Computed values

## initially bare TiN(100), then modified (added Cl: 11.2 per nm²), recoil ejection of TiCl from the surface, kick along the outward normal to the group TiCl as a whole, which has 1 Ti-N and 4 Ti-Cl bonds to the surface and whose Ti lies 2.28 Å below the highest atom, 0.71 nm² cell at 0 K
r²SCAN molecular dynamics results
remark: not checked against measurements
estimated asymptotic outward kinetic energy of TiCl for an initial recoil energy of 9.235 eV: 0.44 eV
estimated asymptotic outward kinetic energy of TiCl for an initial recoil energy of 11.92 eV: 3.46 eV